When a defect pair of Na at the Mg position and Li at the Mg position in MgO in Fm-3m, No. 225 (charge -1, spin 1/2, about Cs symmetry, nucleus: O with 4 Mg at 2.00 to 2.05 Å, 1 Li at 2.11 Å and 1 Na at 2.20 Å, 3.27 Å from the atom with the most spin) is calculated with PBEsol on HSE06 geometries (remark: HSE06, which gave the structure, may spread the hole too far), the isotropic ¹⁷O hyperfine constant A_iso is -2.82 MHz, the A_dip(¹⁷O) (A∥ = A_iso + 2A_dip) is -11.5 MHz, the ¹⁷O quadrupole coupling constant is 0.97 MHz and the atomic spin population (Voronoi partitioning) is 0.076 electrons.

When a defect pair of Zn at the Al position and Mg at the Al position in α-Al2O3 (charge +1, spin 3/2, about C1 symmetry, nucleus: O with 3 Al at 1.87 to 2.06 Å and 1 Mg at 2.33 Å, with the most spin) is calculated with HSE06, the isotropic ¹⁷O hyperfine constant A_iso is -16.6 MHz, the A_dip(¹⁷O) (A∥ = A_iso + 2A_dip) is -37.3 MHz, the ¹⁷O quadrupole coupling constant is -12.3 MHz, the EFG asymmetry parameter η is 0.21, the atomic spin population (Voronoi partitioning) is 0.719 electrons and the net s-electron spin within the atom's projector augmented-wave sphere is 0.011 electrons.